Simulation summary

hybrid DFT (HSE06) run on interstitial H near the interface of SiO2 on Si0.5Ge0.5(001) strained to Si, 0.6 Å deep in the amorphous SiO2 measured from interface #1, number of Si bonds 1 for charge +1 e and 1 for charge -1 e (remark: one site in one model) finished: M_tot (spin) for charge state +1 = 0.00 Bohr magnetons, H–Si bond length, the shortest bond of the H atom, in charge state +1 = 1.465 Å, IAO charge of the H atom, charge state +1 = -0.11 e
hybrid DFT (HSE06) run on Si dangling bond (backed by three C) with added NH2 near the interface of nitrided SiO2 on the polar faces of 4H-SiC, 0.7 Å deep on the 4H-SiC side of interface 1, nitrided SiO2/Si-face 4H-SiC(0001) (remark: one site in one model; the passivant also bonds to other atoms; its rebonding leaves an atom further out short of a bond; its depth differs with its charge) finished: M_tot (spin) for charge state +1 = 1 Bohr magnetons, largest atomic Hirshfeld spin population, on Si, charge state +1 = 0.38 Bohr magnetons